Simulation summary

According to r2SCAN+rVV10, the band of the bend of OH bonded to Si (mixed with the Si-O stretch of OH bonded to Si; motion of the slab's own bonds; 2 modes per cell) at the reacting site before the step O-H* + SiPh(OMe)3 → O-SiPh(OMe)2* + MeOH on α-cristobalite SiO2(101) with 4.9 single silanols per nm² (1.6 nm² cell) (remark: not checked against measurements) has an IR intensity per cell with the field normal to the surface of 2.9 km/mol.